First-principles data

Task: estimate the HSE06 hybrid DFT result for Ta on Sn's site next to interstitial H in rutile SnO2 in P42/mnm.
Answer: binding energy for Fermi level at the valence band maximum (positive if bound) -0.32 eV, binding energy for Fermi level in the middle of the gap (positive if bound) -0.32 eV, binding energy for Fermi level at the conduction band minimum (positive if bound) -0.32 eV and binding energy for neutral defects (positive if bound) -0.32 eV

Task: estimate the r2SCAN meta-GGA result for In on Ga's site next to In on Ga's site in beta-Ga2O3 in C2/m.
Answer: binding energy for In$_{Ga}$[0] + In$_{Ga}$[0] -> (In$_{Ga}$-In$_{Ga}$)[0] (positive if bound) 0.01 eV

Q: What does r2SCAN meta-GGA give for the B-Si pair (B$_{Al}$–Si$_{Al}$) in wurtzite aluminum nitride?
A: The binding energy for B$_{Al}$[+] + Si$_{Al}$[+] -> (B$_{Al}$-Si$_{Al}$)[2+] (positive if bound) is -0.32 eV, the binding energy for B$_{Al}$[0] + Si$_{Al}$[+] -> (B$_{Al}$-Si$_{Al}$)[+] (positive if bound) is 0.05 eV and the binding energy for B$_{Al}$[0] + Si$_{Al}$[−] -> (B$_{Al}$-Si$_{Al}$)[−] (positive if bound) is 1.00 eV.

Task: estimate the HSE06 hybrid DFT result for In on Ga's site next to a vacancy of Ga in wurtzite GaN in P63mc (remark: In_Ga–v_Ga(+1) can rearrange into a lower defect; In_Ga–v_Ga can rearrange into a lower defect).
Answer: binding energy for Fermi level at the valence band maximum (positive if bound) -0.03 eV

Q: What does r2SCAN meta-GGA give for the Cl-In pair (Cl$_{Se}$–In$_{Zn}$) in sphalerite zinc selenide?
A: The binding energy for Cl$_{Se}$[+] + In$_{Zn}$[+] -> (Cl$_{Se}$-In$_{Zn}$)[2+] (positive if bound) is -0.55 eV.

Task: estimate the PBE0 result for the C-F pair (C$_{O}$–F$_{O}$) in α-quartz silica in #154 (remark: the host may rearrange around C_O–F_O(+3); C_O–F_O(+3) may not be converged).
Answer: binding energy for C$_{O}$[2+] + F$_{O}$[+] -> (C$_{O}$-F$_{O}$)[3+] (positive if bound) -1.23 eV

Task: estimate the PBE0 result for the Sn-W pair (Sn$_{In}$–W$_{In}$) in cubic indium oxide.
Answer: binding energy for Sn$_{In}$[+] + W$_{In}$[3+] -> (Sn$_{In}$-W$_{In}$)[4+] (positive if bound) -0.99 eV

Q: What does HSE06 hybrid DFT give for the Na-O pair (Na$_{Ca}$–O$_{F}$) in fluorite calcium fluoride?
A: The binding energy for Na$_{Ca}$[−] + O$_{F}$[0] -> (Na$_{Ca}$-O$_{F}$)[−] (positive if bound) is 0.11 eV and the binding energy for Na$_{Ca}$[−] + O$_{F}$[−] -> (Na$_{Ca}$-O$_{F}$)[2−] (positive if bound) is -0.95 eV.

Task: estimate the HSE06 hybrid DFT result for the Mg-Sc pair (Mg$_{Hf}$–Sc$_{Hf}$) in ordered Hf$_{0.5}$Zr$_{0.5}$O$_{2}$ in #7 (ordered mixed crystal).
Answer: binding energy for Fermi level in the middle of the gap (positive if bound) -0.28 eV and binding energy for Fermi level at the conduction band minimum (positive if bound) -0.28 eV

Q: What does HSE06 hybrid DFT give for Cl on O's site next to a vacancy of O in α-Al2O3 in R-3c (remark: the host may rearrange around Cl_O–v_O(-2); a lower state of Cl_O–v_O(-2) may be missing; the host may rearrange around Cl_O(-1))?
A: The binding energy for Fermi level at the conduction band minimum (positive if bound) is 1.87 eV.

Q: What does r2SCAN meta-GGA give for F on O's site next to a vacancy of Hf in monoclinic HfO2 in P21/c (remark: the host may rearrange around F_O–v_Hf(-1); the host may rearrange around v_Hf(-2))?
A: The binding energy for F$_{O}$[+] + Vac$_{Hf}$[2−] -> (F$_{O}$-Vac$_{Hf}$)[−] (positive if bound) is 1.34 eV.

Task: estimate the HSE06 hybrid DFT result for the N-Zn pair (N$_{O}$–Zn$_{Ga}$) in IGZO (InGaZnO$_{4}$) in #10 (ordered mixed crystal) (remark: the host may rearrange around N_O–Zn_Ga(+2); the host may rearrange around N_O(+3); N_O(+3) may not be converged).
Answer: binding energy for N$_{O}$[3+] + Zn$_{Ga}$[−] -> (N$_{O}$-Zn$_{Ga}$)[2+] (positive if bound) 1.78 eV

Task: estimate the HSE06 hybrid DFT result for Ca on Zr's site next to Ta on Zr's site in monoclinic ZrO2 in P21/c (remark: the host may rearrange around Ca_Zr–Ta_Zr(+1); the host may rearrange around Ca_Zr(0)).
Answer: binding energy for Ca$_{Zr}$[0] + Ta$_{Zr}$[+] -> (Ca$_{Zr}$-Ta$_{Zr}$)[+] (positive if bound) 0.18 eV

Q: What does PBE0 give for Al on Si's site next to F on O's site in HfSiO4 in I41/amd?
A: The binding energy for Al$_{Si}$[0] + F$_{O}$[+] -> (Al$_{Si}$-F$_{O}$)[+] (positive if bound) is 0.68 eV and the binding energy for Al$_{Si}$[−] + F$_{O}$[+] -> (Al$_{Si}$-F$_{O}$)[0] (positive if bound) is 1.13 eV.

Q: What does HSE06 hybrid DFT give for the vacancy-H pair (Vac$_{N}$–H$_{i}$) in zinc-blende boron nitride (remark: the atom fills the vacancy; v_N–H_i can rearrange into a lower defect; v_N can rearrange into a lower defect)?
A: The binding energy for Fermi level at the valence band maximum (positive if bound) is 2.14 eV and the binding energy for Fermi level in the middle of the gap (positive if bound) is 3.27 eV.

Task: estimate the PBE0 result for the H-H pair (H$_{i}$–H$_{i}$) in beta-silicon nitride in #176.
Answer: binding energy for H$_{i}$[+] + H$_{i}$[+] -> (H$_{i}$-H$_{i}$)[2+] (positive if bound) -0.84 eV, binding energy for H$_{i}$[−] + H$_{i}$[+] -> (H$_{i}$-H$_{i}$)[0] (positive if bound) 3.05 eV and binding energy for H$_{i}$[−] + H$_{i}$[−] -> (H$_{i}$-H$_{i}$)[2−] (positive if bound) -0.37 eV